Calculated properties

Crystal & Symmetry & Case & Method & Remark & top zone-centre optical mode [1/cm] \\
\hline
SrPtCuZn & R3m & uniaxial strain ε = +1.6% along [1-100] & r2SCAN & without LO-TO splitting & 222 \\
InAl2P2N & I-4m2 & - & PET-OMat-S (machine-learned potential) & without LO-TO splitting & 472 \\
Sr3Ga2O6 & I4/mmm & - & r2SCAN & without LO-TO splitting & 652 \\
W4CuAl5 & P4/mmm & - & PBEsol & without LO-TO splitting & 356 \\